* ScZr3In3 (P63/m), (0001) face, 12.2-Å-thick slab: PET-MAD-S 1.6 (machine-learned potential) specific surface energy 1.21 J/m2
* In2AlNAs2 (P3m1), (11-20) face, 3.9-Å-thick slab: HSE06 (remark: doubtful: it includes the strain energy of another functional's geometry) specific surface energy 0.38 J/m2
* Hf4C3N (P4/mmm), (110) face, 9.2-Å-thick slab: PET-MAD-S 1.6 (machine-learned potential) specific surface energy 1.73 J/m2
* B2 ThSe, (110) face, 5.1-Å-thick slab: HSEsol (remark: doubtful: it includes the strain energy of another functional's geometry) specific surface energy 1.09 J/m2
* YScIr (P-62m), (10-10) face, 18.3-Å-thick slab: r2SCAN specific surface energy 1.20 J/m2
* LiAg3Cl4 (I-42m), (100) surface, 8.7 Å film: WC (remark: doubtful: it includes the strain energy of another functional's geometry) specific surface energy 0.31 J/m2
* TiPd4 (I4/m), (110) surface, 8.7 Å film: PBEsol specific surface energy 1.96 J/m2
* Hf3N2 (R-3c), (10-11) surface, 6.8 Å film: SevenNet-l3i5 (machine-learned potential) specific surface energy 1.38 J/m2
* Sr2RhGa (R3m), (11-20) face, 8.6-Å-thick slab: r²SCAN+D3(BJ) specific surface energy 0.79 J/m2
* Ti3Te4 (C2/m), (110) face, 3.6-Å-thick slab: r²SCAN+SOC (remark: doubtful: it includes the strain energy of another functional's geometry) specific surface energy 0.63 J/m2
* LaIrIn4 (Pmma), (001) face, 22.3-Å-thick slab: SOGGA (remark: doubtful: it includes the strain energy of another functional's geometry) specific surface energy 1.05 J/m2
* HfTiNbN3 (P3m1), (11-20) face, 7.7-Å-thick slab: HSEsol+SOC (remark: doubtful: it includes the strain energy of another functional's geometry) specific surface energy 2.78 J/m2
* Pt3Pd2 (I4/mmm), (110) face, 7.8-Å-thick slab: PBEsol specific surface energy 2.11 J/m2
* CrRu3 (Pmmn), (001) face, 13.8-Å-thick slab: r2SCAN specific surface energy 2.71 J/m2
* InAlPAs (Pmn21), (100) face, 10.2-Å-thick slab: r2SCAN specific surface energy 0.78 J/m2
* Co2Pt3Ni (P-3m1), (0001) surface, 19.3 Å film: EAM (force field) specific surface energy 2.60 J/m2
* Co4PtAl5 (P4/mmm), (110) face, 4.0-Å-thick slab: optB86b-vdW+SOC (remark: doubtful: it includes the strain energy of another functional's geometry) specific surface energy 2.35 J/m2
* TaW3Mo4 (Immm), (010) face, 4.5-Å-thick slab: HISS (remark: doubtful: it includes the strain energy of another functional's geometry) specific surface energy 3.53 J/m2
* FrRbO4 (C2/m), (010) face, 8.5-Å-thick slab: PBEsol specific surface energy 0.23 J/m2
* USb (Fm-3m), (001) face, 12.2-Å-thick slab: LDA specific surface energy 0.87 J/m2
* PdNiCu4 (P4/mmm), (101) surface, 10.2 Å film: PBEsol specific surface energy 2.06 J/m2
* laurite (RuS2), (110) face, 7.9-Å-thick slab: LDA (remark: doubtful: it includes the strain energy of another functional's geometry) specific surface energy 2.39 J/m2
* Cu3Si (Pm-3m), (111) surface, 10.4 Å film: r2SCAN specific surface energy 1.21 J/m2
* Cs2PdH4 (P42/mnm), (100) face, 12.2-Å-thick slab: PBEsol specific surface energy 0.17 J/m2